First-principles data

| Compound | Space group | Theory | Result |
|---|---|---|---|
| monoclinic Mo4FeSc | C2/m | r2SCAN | density 8.429 g/cm³; mean distance to the nearest neighbour 2.656 Å; lattice constant a 9.836 Å; lattice constant b 3.195 Å; lattice constant c 6.347 Å; β of the conventional cell 106.8 ° |
| rhombohedral Co3AgNb2 | R-3m | r2SCAN | density 9.541 g/cm³; mean distance to the nearest neighbour 2.566 Å; lattice constant a 4.855 Å; lattice constant c 12.04 Å; mean distance from the Ag site to its 6 nearest neighbours 2.447 Å |